Simulation summary

When h-BN-like bulk Al0.67Sc0.33N (layers kept flat) with 8.33% cation-site Zn and 8.33% anion-site O substitution (0 GPa, Al28Sc16Zn4N44O4 quasirandom supercell, single configuration) is calculated with r²SCAN+rVV10, the effective coordination number of Al is 4.4, the mean interatomic distance from Al to its bonded neighbors is 1.966 angstrom, the effective coordination number of Sc is 4.8, the mean interatomic distance from Sc to its bonded neighbors is 2.101 angstrom, the effective coordination number of Zn is 4.5 and the mean interatomic distance from Zn to its bonded neighbors is 2.080 angstrom.

We ran r²SCAN+rVV10 on tetragonal (P42/nmc) ZrO2:Al,Cl with Al at a cation-site fraction of 3.12% and Cl at an anion-site fraction of 1.56% (0 GPa, Zr31AlO63Cl quasirandom supercell, single configuration) and found that its effective coordination number of Al is 4.1, its mean interatomic distance from Al to its bonded neighbors is 1.809 angstrom, its effective coordination number of Zr is 6.5, its mean interatomic distance from Zr to its bonded neighbors is 2.150 angstrom, its effective coordination number of O is 3.2 and its mean interatomic distance from O to its bonded neighbors is 2.133 angstrom.